Computed values

formula	space group	case	method	remark	result	experimental value
CdCu₄Zr	F4̄3m, #216	-	HSE12	-	D(E) averaged from about 0.2 eV below to about 0.2 eV above EF 0.111 states/eV per atom; isotropic shear modulus μ (Hill approximation) 63.88 GPa; Young's modulus (Voigt–Reuss–Hill average) 163.7 GPa; elastic modulus C11 196.5 GPa; elastic modulus C12 88.68 GPa; elastic modulus C44 71.56 GPa	-
Nb₂Se₃	P2₁/m, #11	under +1.5% shear between [001] and [010]	DFT-HSE06	-	D(E) averaged from about 0.2 eV below to about 0.2 eV above EF 0.271 states/eV per atom; E_strain 0.768 meV/atom; τ 0.803 GPa	-
ZnRhBa₂Se₆	Fm3̄m, #225	-	DFT-HSE06	doubtful	D(E) averaged from about 0.2 eV below to about 0.2 eV above EF 0.397 states/eV per atom	-
ZrNbSi₂Bi₂	P4mm, #99	-2.4% uniaxial deformation along [001]	DFT-r2SCAN	doubtful	D(E) averaged from about 0.2 eV below to about 0.2 eV above EF 0.316 states/eV per atom	-
PdTa	Pm3̄m, #221	-	HISS	-	D(E) averaged from about 0.2 eV below to about 0.2 eV above EF 1.170 states/eV per atom; mean Fermi speed 4.204 10⁵ m/s; energy per atom referenced to the P4/nmm structure 535.6 meV/atom	-
rock-salt tantalum(IV) carbide	-	under biaxial strain of -2.4% in the (111) plane	DFT-HSE06	-	D(E) averaged from about 0.2 eV below to about 0.2 eV above EF 0.247 states/eV per atom; mean Fermi speed 11.94 10⁵ m/s; E_strain 28.56 meV/atom; average in-plane normal stress (+ tensile, − compressive) -17.89 GPa	-
CdZr3N	Cmcm	-	DFT-PBEsol	-	D(E) averaged from about 0.2 eV below to about 0.2 eV above EF 0.560 states/eV per atom; isotropic shear modulus μ (Hill approximation) 69.89 GPa; Young's modulus (Voigt–Reuss–Hill average) 178.3 GPa; Poisson's ratio νH in the Hill approximation 0.276; polycrystalline longitudinal elastic wave velocity vl 5.504 km/s; polycrystalline transverse sound velocity 3.063 km/s	-
PbCuOS	P4/nmm, #129	-	DFT-HSE06	doubtful: the average over energy may be far from the value at the Fermi level itself, and can even change the other way	D(E) averaged from about 0.2 eV below to about 0.2 eV above EF 0.250 states/eV per atom	-
IrSe₂ (iridium(IV) selenide)	P4₂/mnm, #136	-	DFT-HSE06	-	D(E) averaged from about 0.2 eV below to about 0.2 eV above EF 0.905 states/eV per atom	-
GaSn₂Ti₃Zr₃	P6̄2m, #189	-	DFT (LDA)	-	D(E) averaged from about 0.2 eV below to about 0.2 eV above EF 0.879 states/eV per atom	-
Co₆N	P3̄1m, #162	moments aligned ferromagnetically	DFT-PBEsol	-	D(E) averaged from about 0.2 eV below to about 0.2 eV above EF 1.210 states/eV per atom; spin polarization ratio near the Fermi energy -49.74 %; highest spin magnetic moment among all atomic sites 1.343 μB	-
TaZr₅	P6̄2m, #189	with the lattice vectors of Ti₅Ta	r2SCAN+rVV10	-	D(E) averaged from about 0.2 eV below to about 0.2 eV above EF 1.044 states/eV per atom	-
WMoO6	P4/mmm	-	BLYP	-	D(E) averaged from about 0.2 eV below to about 0.2 eV above EF 0.152 states/eV per atom	-
AlRuTi₄C₂	P6̄m2, #187	with the lattice vectors of Zr₄RuAlC₂	DFT-r2SCAN	-	D(E) averaged from about 0.2 eV below to about 0.2 eV above EF 0.691 states/eV per atom	-
Ni₄MnY₂As₃	P4̄m2, #115	-	DFT-HSE06	-	D(E) averaged from about 0.2 eV below to about 0.2 eV above EF 0.370 states/eV per atom; spin polarization ratio near the Fermi energy 9.95 %; highest spin magnetic moment among all atomic sites 4.035 μB	-
L12 Pd₃Fe	-	-	DFT-PBEsol	-	D(E) averaged from about 0.2 eV below to about 0.2 eV above EF 0.969 states/eV per atom; mean Fermi speed 2.873 10⁵ m/s; spin polarization ratio near the Fermi energy -51.09 %; highest spin magnetic moment among all atomic sites 3.248 μB	ordered moment = 3 μB (Cu3Au (L1_2) type, ordered, for Fe, extrapolated to 0 K, neutron diffraction and magnetization)